At the PBEsol level, Ba2CaTi3O9 [P-3m1, No. 164] shows a lowest optical-branch frequency at the BZ center (negative for an imaginary mode) of -151.7 cm-1, a one-third of the trace of the high-frequency dielectric tensor of 6.593 and a n_avg (long-wavelength limit, mean over directions) of 2.568.
At the MACE-MPA-0 (machine-learned potential) level, ScPb2TaO6 [Pmm2, No. 25] shows a lowest optical-branch frequency at the BZ center (negative for an imaginary mode) of -75.49 cm-1.
According to PET-MAD-S 1.6 (machine-learned potential), TiSi (titanium monosilicide) [Cmmm, No. 65] (+0.8% axial strain in the [001] direction) has a lowest optical-branch frequency at the BZ center (negative for an imaginary mode) of 159.0 cm-1.
At the PET-OMat-S (machine-learned potential) level, NiAg [R-3m, No. 166] (at 1.5 GPa) shows a lowest optical-branch frequency at the BZ center (negative for an imaginary mode) of 110.1 cm-1.
According to PBE, tetragonal SiS2 [I-42d] (-4.5% uniaxial strain along [100]) has a lowest optical-branch frequency at the BZ center (negative for an imaginary mode) of 117.8 cm-1.
According to rigid-ion Morse (force field), GeSi3O8 [Immm] has a lowest optical-branch frequency at the BZ center (negative for an imaginary mode) of 182.4 cm-1.
At the PET-OMAD-S+D3(BJ) (machine-learned potential) level, powellite (calcium molybdate) shows a lowest optical-branch frequency at the BZ center (negative for an imaginary mode) of 103.0 cm-1.
At the MACE-MPA-0 (machine-learned potential) level, ordered Ga0.5Sc0.5N [P3m1, No. 156] shows a lowest optical-branch frequency at the BZ center (negative for an imaginary mode) of 119.6 cm-1.